First-principles data

| formula | symmetry | case | method | result |
|---|---|---|---|---|
| Ca2Ir4GaP3 | P-4m2, no. 115 | Ir-193 Moessbauer spectrometry | r2SCAN | average Mössbauer isomer shift (IS) referenced to iridium metal 0.04 mm/s |
| C20H26N10O14 | P-1, no. 2 | - | r2SCAN+rVV10 | hole effective mass at 3 degrees from the crystallographic a direction 1.8 mₑ; effective mass of holes at 15° to the ac-plane normal 12 mₑ |